Computed values

Task: estimate the HSE06 result for Gd12Al20O47S (space group P1).
Answer: theoretical least direct gap 4.80 eV and theoretical band gap with spin-orbit coupling 4.79 eV

Task: estimate the HSE06 result for PbCN2 (lead cyanamide) (space group R-3m).
Answer: theoretical least direct gap 3.08 eV and theoretical band gap with spin-orbit coupling 1.62 eV

Task: estimate the HSE06 result for Bi2PdO4 (space group P4/ncc).
Answer: theoretical least direct gap 2.11 eV and theoretical band gap with spin-orbit coupling 1.43 eV

Q: What does HSE06 give for GeS2 (germanium disulfide) (space group P21/c)?
A: The theoretical least direct gap is 3.65 eV and the theoretical band gap with spin-orbit coupling is 3.36 eV.
Experimentally, GeS2 (amorphous) has an optical gap of 3.07 eV (298 K, Tauc gap).

Q: What does HSE06 give for NaTmTe2 (space group R-3m) (remark: 4f levels left out)?
A: The theoretical least direct gap is 3.12 eV and the theoretical band gap with spin-orbit coupling is 1.54 eV.

Task: estimate the HSE06 result for CdI2-type hafnium disulfide.
Answer: theoretical least direct gap 2.78 eV and theoretical band gap with spin-orbit coupling 1.85 eV
As measured, it has a band gap of 1.9 eV.

Task: estimate the HSE06 result for Ba2CrNbO6 (space group P63/mmc).
Answer: theoretical least direct gap 3.23 eV

Task: estimate the r2SCAN result for sulvanite-type copper tantalum sulfide.
Answer: theoretical least direct gap 2.54 eV